Y3MgWRh4 (I4mm) by r2SCAN -> mean atomic volume 18.7 Å^3/atom
hexagonal Mg(0001)/tetragonal CuAl2(110) interface by r²SCAN+rVV10 -> interfacial work of separation 1.66 J m⁻², shortest interfacial contact distance 2.64 Å, contact potential difference Φ(Mg) − Φ(CuAl2) -0.519 eV
β-In0.5Al0.5GaO3/β-AlGa0.5In0.5O3, (001) orientation, at the in-plane lattice constant of β-Ga2O3 by a dielectric-dependent hybrid + spin-orbit coupling (remark: this method failed a lab check: barrier for holes) -> valence band lineup (β-In0.5Al0.5GaO3 measured from β-AlGa0.5In0.5O3) 0.156 eV
Pd3Ta in contact with a-HfO2 by r²SCAN with HSE06 band edges (remark: a learned potential made the glass; doubtful) -> hole Schottky barrier 3.44 eV
hexagonal Hf(10-10)/orthorhombic W2C(010) interface by r²SCAN+rVV10 -> interfacial work of separation 5.63 J m⁻², shortest interfacial contact distance 2.09 Å, contact potential difference Φ(Hf) − Φ(W2C) -0.735 eV
Cmce Ga(001) on C2/c ZrMo2O8(20-1) by r²SCAN+rVV10 -> shortest interfacial contact distance 1.95 Å, interface dipole Δ -1.37 eV
orthorhombic PtF4(100)/1:2 ordered perovskite Ba3MgNb2O9(0001) interface by r²SCAN+rVV10 -> interfacial work of separation 1.26 J m⁻², shortest interfacial contact distance 2.04 Å, interface dipole Δ 5.60 eV
Ta4CN (P-3m1) by r2SCAN -> magnetization M 0.00 μB per atom
cubic NaF(100)/Ruddlesden-Popper Ba2ZrS4(001) interface by r²SCAN+rVV10 -> interfacial work of separation 0.378 J m⁻², shortest interfacial contact distance 2.78 Å, interface dipole Δ -0.895 eV
cubic SrF2(111)/rhombohedral KPrS2(0001) interface by r²SCAN+rVV10 -> interfacial work of separation 0.367 J m⁻², shortest interfacial contact distance 2.73 Å, interface dipole Δ 1.46 eV
Fm-3m Au(111) on Pnma PbBr2(100), fit 4 by r²SCAN+rVV10 -> shortest interfacial contact distance 2.76 Å, interface dipole Δ -0.156 eV
Zr5Si3O (P63/mcm) by r2SCAN -> E_f -1.39 eV atom⁻¹
Ca0.5Sr0.5HfO3/KNbO3, (001) orientation, at the in-plane lattice constant of Ca0.5Sr0.5HfO3 by a dielectric-dependent hybrid + spin-orbit coupling (remark: this method failed a lab check: barrier for electrons) -> conduction band lineup (KNbO3 measured from Ca0.5Sr0.5HfO3) -3.06 eV
cubic ZnSe(111)A/trigonal AgScSe2(0001) interface by r²SCAN+rVV10 -> interfacial work of separation 1.01 J m⁻², shortest interfacial contact distance 2.58 Å, interface dipole Δ 0.946 eV
cubic LuMg(100)/cubic CaS(100) interface by r²SCAN+rVV10 (remark: this method failed a lab check: work of separation) -> interfacial work of separation 0.946 J m⁻²
cubic HfC(100)/cubic ZnS(110) interface, coincidence cell 2 by r²SCAN+rVV10 -> shortest interfacial contact distance 1.84 Å, interface dipole Δ -0.658 eV
Mo(110) on In2O3(110) (bixbyite structure) by r²SCAN+rVV10 -> interfacial distance 1.23 Å
1L InSe/Al(111) by r²SCAN+rVV10 with HSE06 band edges (remark: this method failed a lab check: a barrier's change between two contacts, against spectra) -> electron Schottky barrier 0.203 eV, hole Schottky barrier 2.21 eV
a-Zr0.6Ca0.4O1.6 on 4H-SiC by r²SCAN with hybrid band edges (remark: a learned potential made the glass; this method failed a lab check: barrier for electrons) -> electron tunneling barrier 0.328 eV
F-43m ZnSe(100) on P42/nmc HfO2(001) by r²SCAN+rVV10 -> interfacial work of separation 0.439 J m⁻², shortest interfacial contact distance 2.04 Å, interface dipole Δ 0.444 eV
monolayer WSi2N4 on Mg(10-10) by r²SCAN+rVV10 with HSE06 band edges (remark: this method failed a lab check: a barrier's change between two contacts, against spectra) -> electron Schottky barrier 0.440 eV, hole Schottky barrier 2.25 eV
Mn2Fe3Si (P4/nmm) by r2SCAN -> E_f -0.15 eV atom⁻¹
MgZnIn2N2S2 (Pca21) by r2SCAN -> mean atomic volume 17.9 Å^3/atom
P63/mmc Ru(10-10) on Cmc21 SrBi2Ta2O9(110) by r²SCAN+rVV10 with HSE06 band edges (remark: this method failed a lab check: a barrier's change between two metals on one substrate) -> electron Schottky barrier 0.598 eV, hole Schottky barrier 3.14 eV